Q: What does HSE12s give for Mg₆Y₂Zr in No. 191?
A: The DOS within ~0.2 eV of EF is 0.756 states/eV per atom.

Q: What does HSE06+D3(BJ) give for a substitutional Al impurity at the Cd site in PbCdI₄ in No. 12 (1 in 6) (remark: doubtful: a missing or small moment may come from starting with too little spin, or none)?
A: The energy of substitution is 1.3 eV.

Q: What does HSE06 give for WIr₂In in No. 123 (remark: doubtful: it includes the strain energy of another functional's geometry)?
A: The formation energy per atom is -0.3 eV/atom.

Q: What does RPA@r2SCAN give for TiVO₃ in No. 161 (remark: not the ground state)?
A: The mixing enthalpy with respect to R3̄c V₂O₃ and R3̄c Ti₂O₃ is -25.18 meV atom⁻¹.

Q: What does TM give for a neutral S-on-Pt antisite defect (next to 3 S and 3 Se) in SnPt₃S₄Se₄ in No. 8 (36-atom cell)?
A: The calculated largest energy gap near the Fermi level is 0.336 eV and the calculated electronic gap between occupied and empty levels is 0.336 eV.

Q: What does HSE06 give for SrLiBiTe₃ in No. 11?
A: The crystal density is 5.774 g/cc, the mean nearest-neighbour (NN) spacing is 2.978 Å, the length of lattice vector a is 9.306 Å, the b lattice parameter is 4.477 Å, the c-axis length is 9.745 Å and the β (conventional cell) is 103.5 deg.

Task: estimate the PBEsol result for a (001)-oriented Ti₂Ni₃ surface in No. 63 (4.3 Å film).
Answer: E_vac − EF 4.3 eV

Task: estimate the HSE12s result for Ti12CO3N2 in Cmm2.
Answer: cell volume per atom 12 Å³ per atom

Task: estimate the r2SCAN result for Ca3Ag2Al7 in R-3m.
Answer: DOS within ~0.4 eV of EF 0.363 states/eV per atom

Task: estimate the LDA result for PtNiGe in P4/nmm.
Answer: DOS within ~0.4 eV of EF 0.239 states/eV per atom

Task: estimate the r2SCAN+D4 result for a (100)-oriented Cs₂TeCl₄Br₂ surface in No. 139 (15.1 Å film).
Answer: EA 3.9 eV

Q: What does r2SCAN+SOC give for a neutral vacancy on the Rh sublattice in Mg₄Rh₂AuCu in No. 166 (32-atom cell)?
A: The DOS within ~0.4 eV of EF is 0.382 states/eV per atom.